DFT results

We ran r2SCAN on Mg4TaPt5 (space group P4/mmm, no. 123) and found that its colour CIELAB (L*) is 83, its colour CIELAB (a*) is -2, its colour CIELAB (b*) is 8 and its colour CIELAB (C*) is 8.
We ran r2SCAN on ScMgPd4In2 (space group R-3m, no. 166) and found that its colour CIELAB (L*) is 75, its colour CIELAB (a*) is 0.00, its colour CIELAB (b*) is 5 and its colour CIELAB (C*) is 5.
We ran r2SCAN on ScSn5 (space group Cmmm, no. 65) and found that its colour CIELAB (L*) is 89, its colour CIELAB (a*) is 0.00, its colour CIELAB (b*) is 2 and its colour CIELAB (C*) is 2.
When Ca2TiRh5B2 (space group P4/mbm, no. 127) is calculated with r2SCAN, the colour CIELAB (L*) is 75, the colour CIELAB (a*) is -1, the colour CIELAB (b*) is -1 and the colour CIELAB (C*) is 2.
We ran r2SCAN on Ca3Ga4Ge2 (space group P-62m, no. 189) and found that its colour CIELAB (L*) is 83, its colour CIELAB (a*) is -1, its colour CIELAB (b*) is 0.00 and its colour CIELAB (C*) is 1.
When YCu2GaGe (space group P4/nmm, no. 129) is calculated with r2SCAN, the colour CIELAB (L*) is 74, the colour CIELAB (a*) is 0.00, the colour CIELAB (b*) is 2 and the colour CIELAB (C*) is 2.
When Sc8Te (space group I4/mmm) is calculated with r2SCAN, the colour CIELAB (L*) is 76, the colour CIELAB (a*) is -2, the colour CIELAB (b*) is 7 and the colour CIELAB (C*) is 7.
When Y2PdGa2 (space group C2/m) is calculated with r2SCAN, the colour CIELAB (L*) is 76, the colour CIELAB (a*) is 1, the colour CIELAB (b*) is 12 and the colour CIELAB (C*) is 12.
We ran r2SCAN on BaRhZn2 (space group R3m, no. 160) and found that its colour CIELAB (L*) is 81, its colour CIELAB (a*) is -1, its colour CIELAB (b*) is 1 and its colour CIELAB (C*) is 2.
When SrAu2Al2 (space group I4/mmm, no. 139) is calculated with r2SCAN, the colour CIELAB (L*) is 84, the colour CIELAB (a*) is -3, the colour CIELAB (b*) is 0.00 and the colour CIELAB (C*) is 3.
When Cu2Si (space group I4_1/amd, no. 141) is calculated with r2SCAN, the colour CIELAB (L*) is 84, the colour CIELAB (a*) is 3, the colour CIELAB (b*) is 5 and the colour CIELAB (C*) is 6.
When delta-MoN (space group P6_3mc, no. 186) is calculated with r2SCAN, the colour CIELAB (L*) is 78, the colour CIELAB (a*) is 2, the colour CIELAB (b*) is 3 and the colour CIELAB (C*) is 4.
When CaCoSn3 (space group I4mm) is calculated with r2SCAN, the colour CIELAB (L*) is 79, the colour CIELAB (a*) is 6, the colour CIELAB (b*) is 2 and the colour CIELAB (C*) is 6.
We ran r2SCAN on AgNb3S6 (space group P6_3/mcm, no. 193) and found that its colour CIELAB (L*) is 64, its colour CIELAB (a*) is -1, its colour CIELAB (b*) is -9 and its colour CIELAB (C*) is 9.
When Nb5B2P (space group I4/mcm) is calculated with r2SCAN, the colour CIELAB (L*) is 77, the colour CIELAB (a*) is 1, the colour CIELAB (b*) is 2 and the colour CIELAB (C*) is 3.
We ran r2SCAN on Sc5Au4In (space group P4/mmm) and found that its colour CIELAB (L*) is 69, its colour CIELAB (a*) is 5, its colour CIELAB (b*) is 2 and its colour CIELAB (C*) is 5.
When Ti4NbNi (space group P4/mmm, no. 123) is calculated with r2SCAN, the colour CIELAB (L*) is 81, the colour CIELAB (a*) is 0.00, the colour CIELAB (b*) is 9 and the colour CIELAB (C*) is 9.
When Nb6PdPt (space group I4/mmm) is calculated with r2SCAN, the colour CIELAB (L*) is 85, the colour CIELAB (a*) is -3, the colour CIELAB (b*) is 6 and the colour CIELAB (C*) is 6.
When Rh2IrSe6 (space group C2/m, no. 12) is calculated with r2SCAN, the colour CIELAB (L*) is 77, the colour CIELAB (a*) is -2, the colour CIELAB (b*) is 0.00 and the colour CIELAB (C*) is 2.
We ran r2SCAN on La2Ru2Zn3 (space group C2/m, no. 12) and found that its colour CIELAB (L*) is 77, its colour CIELAB (a*) is 1, its colour CIELAB (b*) is 0.00 and its colour CIELAB (C*) is 1.
When SrMgAu2 (space group Pnma) is calculated with r2SCAN, the colour CIELAB (L*) is 83, the colour CIELAB (a*) is 2, the colour CIELAB (b*) is 7 and the colour CIELAB (C*) is 7.
When PtAg6Au8 (space group R-3, no. 148) is calculated with r2SCAN, the colour CIELAB (L*) is 83, the colour CIELAB (a*) is 2, the colour CIELAB (b*) is 11 and the colour CIELAB (C*) is 12.